Crystal; Space group; Case; Functional; Remark; Result
Pd8NbTi2 (001) surface; C2/m; 6.0 Å slab; HSE06; doubtful: it includes the strain energy of another functional's geometry; specific surface energy 1.82 J m⁻²
Al3CoRu2; P4/mmm; Va_Al^0 (8-fold site), 24-atom cell, chemical potentials of the pure elements; LDA; -; E_f 4.63 eV
SnZrCa2N4; P2/m; Va_Ca^0 (site 1 of 2), 32-atom supercell; r2SCAN; -; "mean outward relaxation of the nearest neighbours around the defect 0.121 Å; displacement d_max of the most displaced host atom 0.126 Å"
Sc3Sb2Te; C2/m; -; PET-MAD-S 1.6 (machine-learned potential); -; cell volume per atom 25.6 Å³ per atom
MgScTaO5; Amm2; S substituting for O (site 2 of 6), 1 in 30; SevenNet-l3i5+D3(BJ) (machine-learned potential); doubtful; ΔE_sub 4.39 eV
Hf2TaNbGe2; Immm; (001) surface, 7.3 Å film; PBEsol+DMFT; -; "largest screened d-shell local moment in the paramagnetic phase 0.037 μ_B; largest instantaneous d-shell moment m_inst 1.672 μ_B; quasiparticle mass enhancement 1/Z 1.013"
RbYIn2Cl6; R3; Br substituting for Cl (site 2 of 2), 1 in 24; DD-RSH-CAM; -; "calculated largest energy gap near the Fermi level 5.447 eV; calculated gap between the highest occupied and lowest unoccupied levels 5.447 eV"
Al9Rh5Cu; R3; -; SOGGA11; -; cell volume per atom 15.6 Å³ per atom